Calculations on the H interstitial neighboring an O interstitial in low quartz (silica) (net spin 0 μB at charge +1 and 1 μB at charge 0, in a metastable form at charge 0) with HISS (remark: a lower electronic state was found; one vibration describes it poorly; such values missed their lab check) yield a S_HR in charge state +1, from the geometry of charge state 0 of 45, an effective vibrational quantum ħΩ at charge +1 along the generalized coordinate Q between charge states +1 and 0 of 83 meV, a S_HR in charge state 0, from the geometry of charge state +1 of 110 and an effective vibrational quantum ħΩ at charge 0 along the generalized coordinate Q between charge states +1 and 0 of 52 meV. With r2SCAN meta-GGA, we obtain for the B interstitial in monoclinic hafnium oxide (net spin 1 μB at charge 0 and 0 μB at charge -1) (remark: one charge is never the lowest (negative U); one vibration describes it poorly; such values missed their lab check) a S_HR in charge state 0, from the geometry of charge state -1 of 25, an effective vibrational quantum ħΩ at charge 0 along the generalized coordinate Q between charge states 0 and -1 of 51 meV, a S_HR in charge state -1, from the geometry of charge state 0 of 31 and an effective vibrational quantum ħΩ at charge -1 along the generalized coordinate Q between charge states 0 and -1 of 28 meV.